hydroxylated monoclinic HfO2(-111) surface (2.3 terminal OH/nm², 2.3 bridging OH/nm²), surface Hf atom (bonded to 6 O, and to N of the adsorbate; 1.4 Å below the adsorbate-free surface's top heavy atom; one of 2 alike) beside reacted W(NtBu)2(NMe2)2 (turned into C12H31N4OW (with OH from the slab, on Hf and O)), adsorbate coverage of 0.57 per nm² by r2SCAN+rVV10 (remark: other products may be lower) → min. Hf-O bond distance 2.05 Å, maximum bond distance r_max(Hf–O) 2.20 Å, substrate–adsorbate bond distance d(Hf–N) 2.38 Å